DFT results

bare Cu(111) following sulfur adsorption, 1.5 × 10¹⁴ cm⁻² S added, removal of one surface atom as Cu(g), 0.66 nm^2 surface supercell
functional: RPBE//r2SCAN+rVV10
remark: not checked against measurements; an upper bound
lowest removal energy found among the sites, with any ligands supplied by the surface: 3.55 eV

rutile germanium(IV) oxide, vacancy-vacancy pair (V_O–V_O), global-minimum configuration found for each charge state
functional: HSE06 hybrid DFT
remark: the supercell may bias an open shell's anisotropy; it may have changed its form; not checked against measurements
ε(+1/0) − E_VBM at +2% biaxial (001) strain: 3.105 eV

Pca2₁ ZrO2 with 25% Sn on the cation sites, zero external stress, random alloy modelled by one Zr24Sn8O64 SQS
functional: r2SCAN meta-GGA
remark: not checked against measurements; uncertain, as one strain is very soft
isotropic aggregate bulk modulus, (KV + KR)/2: 96 GPa
GH: 70 GPa

diamond cubic Si in Fd-3m, N on Si's site next to interstitial H, charge 0, C3v symmetry, local vibrational mode: the 3rd highest of 3, a bend or wag of H across its bond to Si, 2-fold degenerate
functional: RPBE at r2SCAN's lattice
harmonic vibrational frequency (64-site supercell, single k-point): 595 cm^-1

Mo (molybdenum), substitutional Cr impurity (Cr_Mo)
functional: RPBE
solute local moment: 0.0 Bohr magnetons
difference in total spin moment between the defective and perfect supercells, M(defect) − M(perfect): 0.0 Bohr magnetons

solid C10H24Cl2GeN6 (SMILES CN(C)C(=[N][Ge]([Cl])([Cl])[N]=C(N(C)C)N(C)C)N(C)C), P21/c molecular crystal with 4 formula units in the primitive unit cell
functional: rev-vdW-DF2
remark: this method missed its lab check on differences between like compounds; this functional's sublimation energies depend on the pseudopotentials
electronic energy change on sublimation (no vibrational terms): 142.8 kJ mol⁻¹
enthalpy of sublimation at 298 K, estimated as the static sublimation energy minus 2RT: 137.8 kJ mol⁻¹
cohesive energy of the crystal relative to unrelaxed molecules: 154.6 kJ mol⁻¹
ΔE_relax (isolated molecule, crystal geometry → optimized geometry): -11.8 kJ mol⁻¹

bare tungsten(110), HfCl4 adsorbed on a full inhibitor layer of 1-hexene (bound by BuCHCH2 → C6H11* + ½ H2; 3.4 per nm²), less one molecule per cell,, 1.48 nm² supercell, gas pressure 10 Pa
functional: transition-state theory on r2SCAN+rVV10
remark: not checked against measurements; it binds more strongly between the inhibitors; rates may be too high at low temperature; with estimated vibrations
log10 of the equilibrium site occupancy (fraction of sites) by the intact molecule at 250 °C, neglecting reactions: -7.2

bare TiN(100) surface, ordered monolayer of the carboxylic acid C5H10O2 (R-COOH → RCOO* + ½ H2, R = butyl), surface density 3.74 molecules per nm², 1 in each cell
functional: rev-vdW-DF2
remark: not checked against measurements
reaction energy per molecule relative to the uncoated surface and gas-phase molecules (negative = favorable): -2.54 eV
monolayer formation energy per unit area from the uncoated surface and the gas (negative if favourable): -9.5 eV/nm²
work function of the bare surface: 3.20 eV

TiO2:In (rutile, 2 In_Ti + 1 V_O in 8 f.u.), Imm2 symmetry, lowest in energy of the configurations tested, relaxed at zero stress, axes as in ideal rutile (a ≤ b)
functional: DFT (PBEsol)
remark: the same calculation in PBEsol on the r2SCAN+rVV10 structure missed its lab check
electronic contribution to the permittivity along a: 5.60
electronic dielectric constant ε∞ along b: 5.60
ε∞ (E ∥ c): 6.28

second transition state in the aqueous cleavage of the Al-O bond of Al(OH)2(H2O)-OSi(OH)3 (a cluster model of a silicate of Al) by NH3, 3 further explicit waters, etchant at 1 mol/L, a path on which the metal first binds the new group; at this point: 2 H transfers
functional: ωB97M-V/SMD//B3LYP-D4
Wiberg bond index of the Al–O bond to the leaving group: 0.38
IAO charge on the central Al atom: 1.46 e
partial charge on the leaving oxygen from intrinsic atomic orbital analysis: -0.98 e

F at an interstitial site in amorphous In-Ga-Zn oxide (In:Ga:Zn = 3:1:2 at. ratio), fluoride site at q = -1, F–In bond lengths 2.17 and 2.26 Å, Fermi level at the CBM, referenced to ½F2
functional: DD-PBE0
remark: a learned potential made the glass; not checked against measurements; one site in one model
defect formation energy E^f[X^q] for q = -1: -4.05 eV

SiC in F-43m, B on Si's site at the intrinsic stacking fault on (111), charge -1
functional: r2SCAN (VASP)
remark: not checked against measurements; uncertain by about 0.01 eV from the potential step across the fault
dopant segregation energy at the site closest to the fault plane, taken from the side of the polar fault with the lower dopant energy, negative values meaning segregation is favored: 0.135 eV
minimum segregation energy over sites near the planar fault, for the side of the polar fault on which the defect has the lower energy, negative if bound to the fault: -0.005 eV

wurtzite AlN with Yb on 4.17% of the cation sites, stress-free, one quasi-random Al46Yb2N48 cell
functional: r2SCAN+rVV10
remark: the same calculation in HSE06 missed its lab check; 4f levels left out
computed energy band gap (counting any defect levels): 4.72 eV

reaction 1/2 [RhCl(PF3)2]2(g) + 4/3 AlH3(N(CH3)3)(g) → RhAl(s) + 1/3 AlCl3(g) + 4/3 N(CH3)3(g) + 2 PF3(g) + 2 H2(g)
functional: ωB97M-V with measured sublimation enthalpies and rev-vdW-DF2's formation energy of the solid
remark: this method missed its lab check
enthalpy change of the reaction at 298 K: -2.38 eV

YAG (yttrium aluminium garnet) in Ia-3d, Hf atom occupying an Y lattice site (Hf_Y)
functional: r2SCAN meta-GGA
distance between Hf and its nearest neighbor O in the +1 charge state: 2.17 angstrom
Hf off-site displacement, q = +1: 0.00 angstrom

non-crystalline InGaZnO4 formed by cooling at 3 kelvin per picosecond, Ga atom (bonded to 4 O; 3.82 Å from the defect) at an O vacancy holding one H (charge -1; as H on metal; the missing O was bonded to 1 In, 1 Ga and 1 Zn; nearest metals In at 1.7 Å, Ga at 1.8 Å, Zn at 2.1 Å, Zn at 2.8 Å and Ga at 3.1 Å)
functional: HSE06 on r2SCAN geometries
remark: such values missed their lab check; a learned potential made the glass; metals trap two of the electrons, and in HSE06 such forms are almost never as stable as charge +1
gallium-71 quadrupolar coupling C_Q: -18.2 MHz

Si in the symmetric tilt Σ3(111)/[1-10] GB of fcc Rh, areal solute density 1/0.75 nm⁻²
functional: r2SCAN meta-GGA
remark: not checked against measurements; the host has moments that may be an artifact
E_seg^FS (substitutional site in bulk Rh → most stable site on either fracture surface, negative = bound): -0.55 eV

an O vacancy in a stack of monoclinic ZrO2(010) between TiN(001) electrodes with 5.5 more O per nm², 2.0 Å from the electrode's outer plane at interface 1, at a site bonded to 1 Ti + 2 Zr, 9.2×10¹³ per cm²
functional: HSE06 hybrid DFT
remark: one site in one model; the defect moves or rebonds away from this site; includes another atom's leaving its site; not checked against measurements
formation energy at the metal gate Fermi level, chemical potential from O2 molecules: 1.23 eV
energy of O uptake by the electrode from this site onto an interior N site, the N relocating towards or into the interface (negative when downhill): 0.31 eV
energy change on transferring O from this site to a pre-existing N vacancy in the gate metal (negative if favorable): -3.22 eV
O transfer energy from this site to the nearer interface (negative = favourable): -0.71 eV

methyl-functionalized amorphous SiO2 (model of SiOCH) with 2.8 Si-CH3/nm² and 1.4 OH/nm², reaction O-H* + Hf(NMe2)4 → O-Hf(NMe2)3* + HNMe2 (Hf(NMe2)4 = tetrakis(dimethylamido)hafnium) at a full inhibitor layer of acetic acid (bound by AcOH + OH* → C2H3O2* + H2O; 0.7 per nm²), 1.45 nm² supercell, gas pressure 10 Pa
functional: transition-state theory on r2SCAN+rVV10
remark: not checked against measurements; one patch of a glass that a learned potential made; the slab may have a lower form; with estimated vibrations
Arrhenius activation energy for desorption of the gaseous product at 250 °C: 0.63 eV
base-10 logarithm of the Arrhenius A factor for release of the gaseous product from the surface, in s⁻¹, at 250 °C: 17.7
base-10 logarithm of the product desorption rate constant in s⁻¹ at 250 °C: 11.6

amorphous oxide with a metal composition of In:Ga:Zn = 1:2:1, O atom (neighbours Ga at 1.81 Å (which has 4 O), Ga at 1.92 Å (5 O), In at 2.19 Å (6 O); 1.67 Å from the defect) at an O vacancy (charge +2; the missing O was bonded to 3 Ga; nearest metals Ga at 2.0 Å, Ga at 2.1 Å, Ga at 2.2 Å, Zn at 2.7 Å and Zn at 3.1 Å)
functional: HSE06 ΔSCF on r2SCAN geometries
remark: not checked against measurements; a learned potential made the glass; without the cell's charged background, about 0.2 eV higher per unit of positive charge
XPS chemical shift ΔEb of the O 1s level relative to its mean in the defect-free film: 0.23 eV

aqueous cleavage of the Si-H bond of Si(AsH2)(SiH3)(OH)-H (a cluster model of silicon with arsenic) by HF2⁻, 1 M etchant, 3 more waters treated explicitly, associative channel
functional: ωB97M-V/C-PCM//B3LYP-D4
remark: this method missed its lab check; the change with temperature is unreliable
log10 of the Eyring rate constant per bond (s⁻¹) at 80 °C and 1 M etchant: 3.0

SiBrI(ads) → SiBr(ads) + I(ads) on Si-terminated Mo3Si(110)
functional: optB88-vdW//rev-vdW-DF2
remark: not checked against measurements
reaction energy E_rxn, non-interacting separate adsorbates: -0.11 eV

gaseous GaMe2(PH3), name: dimethyl(phosphine)gallium
functional: PBE0-D3(BJ)//ωB97X-D3(BJ)
remark: not checked against measurements
IE_v: 6.10 eV
AIE: 5.23 eV
vertical first electron affinity: 0.25 eV
adiabatic EA: 0.70 eV
negative-ion vertical detachment energy: 1.19 eV

a-Al2O3 with a surface OH coverage of 7.2 per nm², reaction C6H13S* + H* → HexSH at a full inhibitor layer of hexanethiol (bound by HexSH + OH* → C6H13S* + H2O; 4.5 per nm²), simulation cell cross-section 1.11 nm²
functional: transition-state theory on r2SCAN+rVV10
remark: this method missed its lab check on layers' densities and losses; one patch of a glass that a learned potential made; the slab has a lower form
base-10 logarithm of the product desorption rate constant in s⁻¹ at 250 °C: 6.5